the gas-phase ligand exchange Sc(MeCp)3 + AlH3 → ScH(MeCp)2 + AlH2(MeCp)
functional: ωB97X-D3(BJ)
first reactant's reacting Sc–C bond length: 2.50 Å
Sc–C Mayer bond order in the first reactant (reacting bond): 1.63
net charge on the Sc atom in reactant 1 by Hirshfeld partitioning: 0.42 e
length of the aluminum–hydrogen bond that reacts in the second reactant: 1.59 Å
Mayer bond order of the reacting Al-H bond in the second reactant: 0.95
q_Hirshfeld(Al) in reactant 2: 0.49 e

gas-phase silylation Sc(MeCp)3 + SiH4 → Sc(MeCp)2(SiH3) + MeCpH, MeCpH: 1-methylcyclopentadiene
functional: ωB97X-D3(BJ)
first reactant's reacting Sc–C bond length: 2.50 Å
Sc–C Mayer bond order in the first reactant (reacting bond): 1.63
net charge on the Sc atom in reactant 1 by Hirshfeld partitioning: 0.42 e
length of the hydrogen–silicon bond that reacts in the second reactant: 1.48 Å
Mayer bond order of the reacting H-Si bond in the second reactant: 0.96